DFT results

HLaO (110) surface in F4̄3m, 6.0 Å thin film; PBEsol; surface energy per unit area 0.8 J m⁻²
Ge₂LaLi (001) surface in Pnma, 5.4 Å thin film; r2SCAN+SOC (remark: doubtful: it includes the strain energy of another functional's geometry); surface energy per unit area 1.0 J m⁻²
ZrMoSi in Pnma, (001) surface, 16.3 Å film; HSE06 (remark: doubtful: it includes the strain energy of another functional's geometry); surface energy per unit area 2.7 J m⁻²
Cr2As in P4/nmm, (100) surface, 10.5 Å film; PBEsol (remark: doubtful); surface energy per unit area 2.0 J m⁻²
Cu₄Ni (101) surface in I4/mmm, 9.9 Å thin film; r2SCAN; surface energy per unit area 2.0 J m⁻²
Fe₅Ge (112̄0) surface in P3̄m1, 4.0 Å thin film; SevenNet-0 (machine-learned potential); surface energy per unit area 1.7 J m⁻²
AlNi₂P (010) surface in P2₁/c, 13.6 Å thin film; r2SCAN+rVV10 (remark: doubtful: it includes the strain energy of another functional's geometry); surface energy per unit area 1.8 J m⁻²
Cl₂LiO₄Sb₃ (110) surface in Amm2, 7.5 Å thin film; r2SCAN; surface energy per unit area 0.3 J m⁻²
CaCu₄Zn₂ (101) surface in I4/mmm, 7.8 Å thin film; WC (remark: doubtful: it includes the strain energy of another functional's geometry); surface energy per unit area 1.8 J m⁻²
Y4AsTe3 in I4/mmm, (100) surface, 15.0 Å film; r2SCAN; surface energy per unit area 0.4 J m⁻²
InGa2N2As in P3m1, (11-20) surface, 7.1 Å film; optB88-vdW (remark: doubtful: it includes the strain energy of another functional's geometry); surface energy per unit area 0.7 J m⁻²
Hf₃N₄Zr₂ (110) surface in C2/m, 12.1 Å thin film; HSE06 (remark: doubtful: it includes the strain energy of another functional's geometry); surface energy per unit area 2.6 J m⁻²
La₃N₆Ti₂ (101) surface in I4/mmm, 3.9 Å thin film; r2SCAN; surface energy per unit area 1.2 J m⁻²
AlLa₂Mg (110) surface in Fm3̄m, 13.5 Å thin film; SevenNet-l3i5 (machine-learned potential); surface energy per unit area 0.6 J m⁻²
MgScCuZn in F-43m, (110) surface, 9.0 Å film; PET-OMat-S (machine-learned potential); surface energy per unit area 1.1 J m⁻²
AlIrLiNb (110) surface in F4̄3m, 4.3 Å thin film; r2SCAN+SOC; surface energy per unit area 2.2 J m⁻²